Task: estimate the r2SCAN+U result for RaNiAtO6 in C2.
Answer: heat of formation -1.17 eV atom⁻¹

Task: estimate the r²SCAN result for tetragonal ordered Ta0.25Nb0.75Ru in P4/mmm, No. 123.
Answer: reflectance trough wavelength 570 nm and dip reflectivity R_dip 53 %

Q: What does r²SCAN give for tetragonal CaGa3La2Rh4 in P-4m2, No. 115?
A: The bare intraband plasma frequency ħω_p is 3.01 eV, the minimum unscreened plasma energy over polarizations is 2.78 eV, the lowest volume plasmon energy Ep is 12.47 eV, the total solar absorptance of an opaque surface is 45 %, the visible transmittance T_vis at a film thickness of 10 nm is 21 % and the spectral width of the hyperbolic regime is 0.00 eV.

Q: What does r2SCAN+U give for AgCuNi2F8 in Cmmm?
A: The heat of formation is -1.91 eV atom⁻¹.

Task: estimate the r²SCAN result for monoclinic AlAu2Zn in C2/m, No. 12.
Answer: density of states at the Fermi level 0.22 per eV per atom

Task: estimate the r²SCAN result for triclinic Ca3La2O12Sb2Sr in P1, No. 1.
Answer: occupation n_5d per La atom 1.2, lanthanum 5d band centre (filled states only, valence band top at zero) -2.02 eV, occupation n_4f per La atom 0.2, lanthanum 4f band centre (filled states only, valence band top at zero) -1.22 eV, occupation n_5s per Sb atom 0.7 and antimony 5s band centre (filled states only, valence band top at zero) -6.97 eV

Q: What does r²SCAN give for trigonal GaHf2Ni6 in P-3m1, No. 164?
A: The occupation n_4p per Ga atom is 2.7 and the centre of gravity of the occupied Ga 4p states with respect to the Fermi energy is -3.99 eV.

Task: estimate the r2SCAN+rVV10 result for ReO3F in P2/c.
Answer: computed SOC-corrected minimum direct gap 3.43 eV